DFT results

DFT-PBEsol gives CaMgGe (P6$_3$mc) (constrained to the CaMgSn lattice) an average nearest-neighbor distance of 2.984 Å and a mean Ge-site bond distance (CN = 10) of 3.227 Å.
r²SCAN+rVV10 predicts that PbHgSeTe (P$\bar{6}$m2) (constrained to the SnHgSeTe lattice) has an average nearest-neighbor distance of 2.807 Å and a mean Pb-site bond distance (CN = 4) of 2.902 Å.
r²SCAN+D3(BJ) gives CaRe$_2$O$_8$ (P$\bar{3}$m1) (constrained to the CaMn$_2$O$_8$ lattice) an average nearest-neighbor distance of 1.767 Å and a mean Re-site bond distance (CN = 4) of 1.719 Å.
DFT (r2SCAN) predicts that Pd$_2$B (Pnnm) (+2% strain along the [001] axis, no transverse cell relaxation) has an average nearest-neighbor distance of 2.127 Å, a shortest Pd–neighbor distance in the first coordination shell of 2.127 Å and a longest Pd–neighbour distance in the first coordination sphere of 2.139 Å.